With r²SCAN+rVV10, we obtain for a (100)-oriented Sr3Zr2O7 surface in I4/mmm, #139 an ionization potential of 4.25 eV.

With r²SCAN, we obtain for Zr16In8N7F in P-3m1, #164 (nonmagnetic calculation) a volume of 17.6 Å³/atom.

With r²SCAN, we obtain for LaNi5P3 in Cmcm a magnetic moment of 0.00 μB/atom.

With r²SCAN, we obtain for a dilute Ga solute in Hf3AlC in Cmcm a heat of solution of Ga of -1.51 eV, a heat of solution of Ga at saturation of 0.02 eV and a change of volume by one atom of Ga of -1.7 Å³.

With r²SCAN+rVV10, we obtain for Ag2CdGeTe2Se2 in C2, #5 a volume of 28.6 Å³/atom.

With r²SCAN, we obtain for Hf2MoIn in P4/mmm, #123 a volume of 20.0 Å³/atom.

Calculations on Hf6C5 in C2/m (no spin) with r²SCAN yield a formation energy of -1.04 eV/atom.

With r²SCAN+rVV10, we obtain for the (110) surface of MgBeSn2P4 in I-4 a surface energy of 0.99 J/m2.